First-principles data

| Crystal | Space group | Case | Functional | Remark | Core-level F 1s binding-energy shift (relative to F on O's site at charge +1) [eV] | Initial-state part of the F 1s shift (relative to F on O's site at charge +1) [eV] | Final-state (screening) part of the F 1s shift (relative to F on O's site at charge +1) [eV] |
|---|---|---|---|---|---|---|---|
| monoclinic HfO2 | P21/c | Al on Hf's site next to interstitial F, charge -2, on the O site with 3 Hf at 2.04 to 2.14 Å, atom: F with 3 Hf at 2.14 to 2.49 Å, 7 O at 2.37 to 2.75 Å and 1 Al at 2.68 Å, part of the defect | r2SCAN ΔSCF | such values missed their lab check, which had only other elements | -2.03 | -1.90 | -0.13 |